DFT results

With LDA, we obtain for Ca3MgO12 in C2 a calculated E$_{g}$^dir of 2.462 eV. With HSE06, we obtain for SrLi$_{2}$O$_{2}$ in I4$_{1}$/amd a calculated E$_{g}$^dir of 4.774 eV. With B1WC, we obtain for InB3N4 in Amm2 (-0.75% biaxial strain in the (010) plane) a calculated E$_{g}$^dir of 1.963 eV. With GW (G0W0 from PBEsol), we obtain for C$_{15}$H$_{10}$O$_{2}$ in P$\bar{1}$ (at 3 GPa) a calculated E$_{g}$^dir of 3.084 eV. With r²SCAN, we obtain for SnHgS$_{2}$ in P3m1 a calculated E$_{g}$^dir of 1.005 eV. Calculations on Pb$_{6}$Zn$_{4}$Se$_{4}$TeS$_{5}$ in Pm (on the lattice of Pb6Sn4Se4TeS5) with HSE06 yield a calculated E$_{g}$^dir of 1.441 eV. Calculations on C$_{18}$Br$_{2}$F$_{10}$N$_{2}$S$_{2}$ in P2$_{1}$/c with rVV10 yield a calculated E$_{g}$^dir of 2.028 eV. With GW (G0W0 from r2SCAN), we obtain for ordered SnTe$_{0.25}$S$_{1.75}$ in P3m1 (-1.5% biaxial strain in the (0001) plane) a calculated E$_{g}$^dir of 1.651 eV. With WC, we obtain for a sheet of WMoS3Se (+2% uniaxial strain in its plane, at right angles to a shortest lattice vector, other dimensions held) a calculated E$_{g}$^dir of 1.582 eV. With HSE06, we obtain for B$_{2}$Al$_{3}$N$_{4}$P in I$\bar{4}$m2 a calculated E$_{g}$^dir of 2.167 eV. Calculations on C2Cl6Zn in P21/c (at 2 GPa) with M06-SX yield a calculated E$_{g}$^dir of 5.084 eV. With r2SCANh, we obtain for stannite copper cadmium tin sulfide (+1% uniaxial strain along [100]) a calculated E$_{g}$^dir of 1.028 eV. Measurements on unstrained Cu2CdSnS4 (tetragonal, I-42m) find a band gap of 1.4 eV.